[DFT-HSE06] Bi12In3TiO28 in P1: calculated energy gap = 1.07 eV
[DFT-HSE06] La2Ni2O5 in C2/c: calculated energy gap = 3.45 eV
[DD-r2SCANH with spin-orbit coupling] CuBC4N4 in P-43m: calculated energy gap = 6.44 eV
[DFT-HSE06] AgMg15Hf8O32 in Cm: calculated energy gap = 2.14 eV
[DFT-HSE06] ZnBa3Sb2O9 in P63/mmc: calculated energy gap = 4.13 eV
[DFT-HSE06] Zn2Cd2Te3Se in C2: calculated energy gap = 1.72 eV
[HSE06+D3] PtNa2S2 in Cmc21: calculated energy gap = 2.30 eV
[DFT-HSE06] BeMgSe2 in I-42d: calculated energy gap = 3.65 eV
[DFT-HSE06] Hg4SeS3 in P3121: calculated energy gap = 2.32 eV
[DFT-HSE06] TlTeS in P1: calculated energy gap = 1.29 eV
[G0W0 with spin-orbit coupling] CdSr3S4 in P-43m: calculated energy gap = 3.82 eV
[r2SCAN+rVV10] GaSr3Ge3 in Imm2: calculated energy gap = 0.00 eV